Simulation summary

Formula; System; Theory; Remark; Result
reaction Ti(N(CH3)2)3(Cp)* → Ti(cyclo[CCHCHCHCH])(N(CH3)2)3* + H* on Si/Ti-terminated C54-TiSi2(131) (axes a < b < c); -; harmonic transition-state theory on optB88-vdW//rev-vdW-DF2; "the same calculation in rev-vdW-DF2 missed its lab check on barriers; an adsorbate's ring lies on the surface, and has nearly left its metal; the barrier may be too low, as DFT didn't follow the whole path"; "base-10 logarithm of the forward reaction rate constant in s⁻¹ at 200 °C 11.6; base-10 logarithm of the forward reaction rate constant in s⁻¹ at 300 °C 11.7; base-10 logarithm of the forward reaction rate constant in s⁻¹ at 400 °C 11.8; log10 kb (s⁻¹ per site, unit coverages) at 300 °C 7.2"
N2H4* → NH2NH* + H* on Ru(0001) precovered with 5.9 C2H5/nm²; simulation cell of 1.02 nm² in the surface plane; harmonic transition-state theory on r2SCAN+rVV10//rev-vdW-DF2; the same calculation in rev-vdW-DF2 missed its lab check on clean surfaces' barriers; "base-10 logarithm of the forward reaction rate constant in s⁻¹ at 200 °C 8.7; base-10 logarithm of the forward reaction rate constant in s⁻¹ at 300 °C 9.5; base-10 logarithm of the forward reaction rate constant in s⁻¹ at 400 °C 10.1; log10 kb (s⁻¹ per site, unit coverages) at 300 °C 0.4"
reaction Ir(C2H4)2(acac)* → Ir(C2H4)(acac)* + C2H4* on Ir(111) precovered with 7.4 Si per nm²; 1.61 nm² cell, acac: acetylacetonate; harmonic transition-state theory on optB88-vdW//rev-vdW-DF2; "the same calculation in rev-vdW-DF2 missed its lab check on clean surfaces' barriers; the surface itself rearranges; may be too fast, as any rise to the separated fragments isn't counted"; "base-10 logarithm of the forward reaction rate constant in s⁻¹ at 200 °C 2.0; base-10 logarithm of the forward reaction rate constant in s⁻¹ at 300 °C 4.0; base-10 logarithm of the forward reaction rate constant in s⁻¹ at 400 °C 5.4; log10 of the reactive sticking probability at 300 °C 0.0"
elementary step HCOOH* → HCO* + OH* over Rh(111) at an (EtCp) precoverage of 1.9 per nm²; simulation cell of 1.57 nm² in the surface plane; harmonic transition-state theory on RPBE//rev-vdW-DF2; the reactant is unbound in this method, so this means little; "base-10 logarithm of the forward reaction rate constant in s⁻¹ at 200 °C 9.5; base-10 logarithm of the forward reaction rate constant in s⁻¹ at 300 °C 10.0; base-10 logarithm of the forward reaction rate constant in s⁻¹ at 400 °C 10.4"